Simulation summary

DFT (r2SCAN) predicts that hexagonal Hf2N2Te [P63/mmc] (NM calculation) has a density of 10.43 g/cm³, a cohesive energy of 6.55 eV/atom and a states at Fermi level of 0.071 per eV per atom.
r²SCAN+U predicts that rhombohedral Lu3BiTi4O14 [R-3m] has a shear modulus of 104 GPa and a Young's modulus of 267 GPa.
DFT (r2SCAN) predicts that the monoclinic TiSi39C40(20-1) surface [Pm] (remark: may be polar) has a surface energy of 3.82 J/m2.
AMSET in r²SCAN with spin-orbit coupling gives hexagonal In3O3(BO3) [P63/m] (temperature: 300, carriers: electrons, doping: 19) a mobility of electrons at 300 K by AMSET of 78 cm²/(V s), a Seebeck coefficient with 10¹⁹ electrons per cm³ at 300 K by AMSET of -134 μV/K and a peak power factor with electrons at 300 K by AMSET of 3.2 μW/(cm K²).
r²SCAN+rVV10 predicts that monoclinic sodium tetrachlorobismuthate [P2/c] has an energy of formation of -1.53 eV/atom.
DFT (r2SCAN) gives sigma-phase Ta11Al4 a shear modulus of 78 GPa and a Young's modulus of 204 GPa.
DFT (r2SCAN) gives monoclinic La2(SeO3)2(SeO4) [C2/c] a bulk modulus of 58 GPa.
Boltzmann equation in PET-MAD, on a structure that the potential relaxed and DFT didn't predicts that monoclinic yttrium oxyorthogermanate [P21/m] (temperature: 300) has a share of the lattice thermal conductivity that is tunnelling between modes at 300 K by the Boltzmann equation in a learned potential of 5.22 %, a share of the heat-carrying phonons' scattering that is by four-phonon collisions at 300 K by the Boltzmann equation in a learned potential of 3.1 %, a free path beyond which half of the heat is carried at 300 K by the Boltzmann equation in a learned potential of 49.2 nm, a lattice thermal conductivity along a at 300 K by the Boltzmann equation in a learned potential of 10.08 W/(m K), a lattice thermal conductivity along b at 300 K by the Boltzmann equation in a learned potential of 10.05 W/(m K) and a lattice thermal conductivity along c at 300 K by the Boltzmann equation in a learned potential of 7.67 W/(m K).
r²SCAN+rVV10 predicts that rhombohedral NaInSnP2 [R3m] has an energy of formation of -0.36 eV/atom.
r²SCAN+rVV10 predicts that cubic Sc4Mg4O3 [F-43m] has an energy of formation of -1.48 eV/atom.
r²SCAN+rVV10 predicts that monoclinic yttrium pyrogermanate [C2/m] has a density of 4.70 g/cm³, an energy above competing phases of 54 meV/atom and a cohesive energy of 6.22 eV/atom.
DFT (PBEsol) predicts that cubic Sr8Ni7H24 [Pm-3m] has a volume of 9.9 Å³/atom.
r²SCAN+U predicts that orthorhombic nickel rhodite [Imma] has a bulk modulus of 192 GPa.
Boltzmann equation in PET-MAD, on a structure that the potential relaxed and DFT didn't predicts that tetragonal RbZnInAs2 [I-4m2] (temperature: 300) has a mean lattice thermal conductivity at 300 K by the Boltzmann equation in a learned potential of 1.11 W/(m K), a lattice thermal conductivity in its best direction at 300 K by the Boltzmann equation in a learned potential of 1.36 W/(m K), a lattice thermal conductivity in its worst direction at 300 K by the Boltzmann equation in a learned potential of 0.61 W/(m K), a ratio of the best direction's lattice thermal conductivity to the worst's at 300 K by the Boltzmann equation in a learned potential of 2.24, a mean lattice thermal conductivity with one isotope of each element at 300 K by the Boltzmann equation in a learned potential of 1.11 W/(m K) and a mean width of the phonons, as a share of their frequency, at 300 K by the Boltzmann equation in a learned potential of 6.24 %.
DFT (r2SCAN) predicts that the tetragonal SmNiBC(111) surface [P4/nmm] (NM calculation) has a surface energy of 1.46 J/m2.
DFT (r2SCAN) predicts that SrLaOs2Ir2Si4 [C222] has a net moment of 0.00 μB/atom.
DFT (r2SCAN) predicts that the (01-12) surface of Hf3C2N [P-3m1] has a surface energy of 1.80 J/m2.
r²SCAN+U predicts that orthorhombic Cs4CoTiO6 [Amm2] has a bulk modulus of 36 GPa.
DFT (r2SCAN) predicts that hexagonal scandium monoselenide [P63/mmc] (spin-orbit: if heavy) has a phonon-limited resistivity at 300 K along the best direction of 23.27 μΩ cm, a ratio of the highest to the lowest resistivity by direction of 1.94, a phonon-limited resistivity at 77 K by Ziman's formula in r2SCAN, with any correction for spin-orbit coupling of 4.77 μΩ cm, a rise of the phonon-limited resistivity with temperature at 300 K in r2SCAN, with any correction for spin-orbit coupling of 0.369 % per K, a Drude lifetime of the electrons at 300 K in r2SCAN, with any correction for spin-orbit coupling of 11.1 fs and a plasma energy in r2SCAN, with any correction for spin-orbit coupling of 3.59 eV.
hybrid DFT (HSE06) predicts that Tl2SeS [Fmmm] has a computed least direct gap of 1.27 eV.
phonons at Γ and the response to a field (r²SCAN) predicts that monoclinic ZrIBr [Cm] (temperature: 900, bands: hse06, carriers: holes, doping: 19) has a static permittivity, as AMSET was given it of 10.1 and a polar phonon's effective energy of 28 meV.
Boltzmann equation in PET-MAD, on a structure that the potential relaxed and DFT didn't gives VAsO5 [P4/n] (temperature: 300) a mean lattice thermal conductivity at 300 K by the Boltzmann equation in a learned potential of 7.27 W/(m K), a lattice thermal conductivity in its best direction at 300 K by the Boltzmann equation in a learned potential of 10.02 W/(m K), a lattice thermal conductivity in its worst direction at 300 K by the Boltzmann equation in a learned potential of 1.77 W/(m K), a ratio of the best direction's lattice thermal conductivity to the worst's at 300 K by the Boltzmann equation in a learned potential of 5.68, a mean lattice thermal conductivity with one isotope of each element at 300 K by the Boltzmann equation in a learned potential of 7.28 W/(m K) and a mean width of the phonons, as a share of their frequency, at 300 K by the Boltzmann equation in a learned potential of 1.81 %.
DFT (r2SCAN) gives the (112) surface of Li4AgAuSb2 [P-4m2] a work function of 3.45 eV.
an independent-particle absorption spectrum (r²SCAN+rVV10, shifted to HSE06's gap) predicts that trigonal MnAl2Sb2Te [P3m1] (gap: HSE06, wavelength: 248, thickness: 500) has a computed height of the onset of absorption above the band gap of 0.28 eV, a refractive index at 248 nm of 2.55 and a birefringence at 248 nm of 0.708.